{"formula": "Y3NiAl3", "sg": "C2/m, monoclinic", "xc": "r²SCAN", "nearest neighbours (Ni–Al) [Å]": 2.40, "nearest neighbours (Al–Al) [Å]": 2.70, "nearest neighbours (Y–Ni) [Å]": 2.90, "nearest neighbours (Y–Al) [Å]": 3.05}
{"formula": "Mg2Zn7", "sg": "R-3m, rhombohedral", "xc": "r²SCAN", "wavelength (dip in reflectance) [nm]": 600, "reflectance (dip in reflectance) [%]": 71}
{"formula": "YRhAgAu", "sg": "Pmmm", "xc": "r²SCAN", "resistivity times mean free path along worst axis [×10⁻¹⁶ Ω m²]": 40.7}
{"formula": "MgPaSbO6", "sg": "P-31c, trigonal", "xc": "r²SCAN", "formation energy [eV/atom]": -2.79}